DFT results

| Compound | Symmetry | System | Functional | Remark | Result |
|---|---|---|---|---|---|
| 4H-silicon carbide | P63mc, hexagonal | O replacing C (O_C), 4H phase, O displaced from the C h site on relaxation, charge-neutral defect | PBEsol | from a small supercell, whose images affect the defect strongly | shortest O–Si distance among the neighbors of O and of its initial site 1.77 angstrom; O–Si bond-stretching force constant (closest Si atom among the neighbours of O and of its original site) 7.8 eV/Å²; O–Si distance for the 2nd to 3rd nearest Si atoms among the neighbors of O and of its initial site 1.85 angstrom; spring constant for stretching between oxygen and each of the 2nd through 3rd closest silicon atoms adjacent to it or to its initial position 3.8 eV/Å²; O–Si distance (4th nearest Si among the neighbors of O and of its original site) 2.64 angstrom; k_stretch(O–Si) for the 4th closest Si to O among those adjacent to it or to its initial site 4.0 eV/Å² |
| vacancy–adatom pair (V_Mo with an adjacent H adatom) in isolated single-layer 2H-MoTe2 | - | - | rev-vdW-DF2 | the same atoms are lower as another defect; a lower bound, as the guest's own compounds aren't counted; not checked against measurements | formation energy in charge state 0, Mo-rich conditions, with H in equilibrium with H2 gas 3.85 eV; formation energy in charge state 0, Te-rich conditions, with H in equilibrium with H2 gas 3.32 eV |